Simulation summary

V_O near the Al2O3/GaAs(001) interface (Ga-terminated GaAs), 0.1 Å into the amorphous Al2O3 from interface 2, the lower cation-terminated (001) face of GaAs against Al2O3, at a site bonded to 1 Al + 2 Ga by TASK (remark: one site in one model; a metastable level in HSE06; a lower structure may be missing; the same calculation in HSE06 missed its lab check) => transition level above valence band of GaAs (+2/+1) 0.55 eV